[r²SCAN] La3CuAu (Cmcm): average net Bader charge per La atom = 0.99 e, average net Bader charge per Cu atom = -1.21 e, average net Bader charge per Au atom = -1.76 e
[r²SCAN] Cu₂InY₆ (Immm): average net Bader charge per Y atom = 1.09 e, average net Bader charge per Cu atom = -2.03 e, average net Bader charge per In atom = -2.49 e
[r2SCAN+rVV10] Cs2PdI2Cl2 (Pmm2): average net Bader charge per Cs atom = 0.84 e, average net Bader charge per Pd atom = 0.38 e, average net Bader charge per I atom = -0.39 e, average net Bader charge per Cl atom = -0.64 e
[r2SCAN+rVV10] AgS₂Y (R3̄m): average net Bader charge per Ag atom = 0.37 e, average net Bader charge per Y atom = 2.05 e, average net Bader charge per S atom = -1.21 e
[r2SCAN+rVV10] BaRb₂Se₄Sn (I4̄2m): average net Bader charge per Rb atom = 0.78 e, average net Bader charge per Ba atom = 1.46 e, average net Bader charge per Sn atom = 1.22 e, average net Bader charge per Se atom = -1.06 e
[r²SCAN] ordered Hf₀.₂₅Zr₀.₇₅W₂ (R3m): average net Bader charge per Hf atom = 1.53 e, average net Bader charge per Zr atom = 1.54 e, average net Bader charge per W atom = -0.77 e
[r2SCAN+rVV10] BrNiS (Pmmn): average net Bader charge per Ni atom = 0.77 e, average net Bader charge per S atom = -0.44 e, average net Bader charge per Br atom = -0.33 e
[r²SCAN] AgNiSe3 (C2/m): average net Bader charge per Ag atom = 0.33 e, average net Bader charge per Ni atom = 0.54 e, average net Bader charge per Se atom = -0.29 e